First-principles data

* alpha-MnMoO4 (C2/m), (110) surface: r2SCAN surface energy 0.3 J/m^2
* tetragonal double perovskite Sr2GaSbO6, (110)-oriented surface: r2SCAN surface energy 1.4 J/m^2
* CsCdAsO4 (#11), (10-1)-oriented surface: r2SCAN surface energy 0.3 J/m^2
* SrLaMgSbO6 (#7), (110)-oriented surface: r2SCAN surface energy 1.5 J/m^2
* cubic Laves phase GdAl2, (100)-oriented surface: r2SCAN surface energy 1.4 J/m^2
* YInSn2 (Cmmm), (010) surface: r2SCAN surface energy 0.6 J/m^2
* C15 CaPt2 (Fd-3m), (211) surface: r2SCAN surface energy 1.5 J/m^2
* Mn5Co6Al (#65), (132)-oriented surface: r2SCAN surface energy 2.4 J/m^2